Calculated properties

The (1 1 0) facet of Al5PdCo4 [P4/mmm] (6.0 Å film) was studied in HISS (remark: doubtful), where its work function equals 4.6 eV.
Within PBEsol+DMFT, cubic perovskite NbBaO3 [Pm-3m] is found to have a largest lasting moment of a d shell in the paramagnet of 0.208 μB and a largest instantaneous moment of a d shell of 1.489 μB.
The (1 0 1) facet of NiSc5Mg4 [P4/mmm] (12.6 Å film) was studied in HSE06 (remark: doubtful), where its net magnetic moment equals 0.1 μB/atom.
Within HSE06+D3(BJ), a free-standing 2D crystal of Mo2WS6 [Cm] (1 layer) is found to have a calculated smallest direct gap of 2.108 eV and a hole mass (harmonic mean over directions) of 0.500 m_e.
Within SCAN, Zr3O [R-3c] is found to have a density of states within about 0.4 eV of the Fermi level of 0.543 states/eV per atom.
Within optB88-vdW, GeGa2Te4 [I-4] (remark: doubtful: it includes the strain energy of another functional's geometry) is found to have a formation energy of -0.2 eV/atom.
Within PBEsol, the V_{O}^× defect (3-fold site) in CaHfO3 (calcium hafnate) [Imma] (30-atom cell, from the pure elements) is found to have a formation energy of 6.8 eV.
The (0 1 0) facet of Ni12Co5Fe [Cmmm] (10.5 Å film) was studied in HSE06, where its work function equals 4.1 eV.
orthorhombic perovskite GaYO3 was studied in HSEsol, where its calculated widest gap near the Fermi level equals 5.747 eV and its calculated gap between filled and empty levels equals 5.747 eV.
The (10-10) surface of Hf6AlAs2 [P-62m] (12.5 Å film) was studied in HSE06, where its calculated band gap equals 0.0 eV.
Ag2La4O [I4/mmm] was studied in PBEsol (remark: without LO-TO splitting), where its highest zone-center phonon frequency equals 344 cm-1.
The La_{Y} defect (site 2 of 2) in hexagonal yttrium indium oxide [P6_3cm] (1 in 6) was studied in HSE06, where its substitution energy equals 0.5 eV.
Within PBEsol, the (110) surface of Pd3Se4 [C2/m] (10.9 Å film) is found to have a surface energy of 0.6 J/m2.
Ni substituting for Pt in Ir3Pt [P4/mmm] (1 in 8) was studied in optB88-vdW, where its density of states within about 0.4 eV of the Fermi level equals 1.105 states/eV per atom.
Within r2SCAN, SrPd2As2P2 [Immm] is found to have a density of 5.718 g/cm³, a mean distance to the nearest neighbour of 2.469 Å, a lattice constant a of 5.732 Å, a lattice constant b of 7.101 Å, a lattice constant c of 7.309 Å and a mean distance from P to its 4 nearest neighbours of 2.339 Å.
Within WC, TiZrHfSiO8 [I-4] is found to have a calculated band gap of 3.2 eV.